First-principles data

Within HSE06 hybrid DFT, interstitial O near the interface of Al2O3 on Ge(001) (0.5 Å into the Ge from interface 2, the lower (001) face of Ge against Al2O3, bonded to 3 Ge at charge 0, bonded to 1 Al + 2 Ge at charge -2) (remark: one site in one model; one charge is only metastable; includes a wider rearrangement of the stack; the defect moves or rebonds away from this site; not converged with the cell's size; this method missed its lab check) is found to have a thermodynamic charge-state transition energy (0/-1) from the top of the germanium valence band of 0.87 eV, a CTL (0/-1) depth below the Ge CBM of -0.20 eV, a 0/-1 trap level above the valence band edge of amorphous Al2O3 of 3.12 eV and a (0/-1) charge transition level below the CBM of amorphous Al2O3 of 2.31 eV. a regular Ge-Ge bond with an added O atom near the GeO2/Ge(001) interface (at a depth of 1.1 Å in the Ge from interface 1) was studied in HISS (remark: one site in one model; one charge is only metastable; the same calculation in HSE06 missed its lab check), where its thermodynamic charge-state transition energy (0/-2) from the top of the germanium valence band equals 1.65 eV.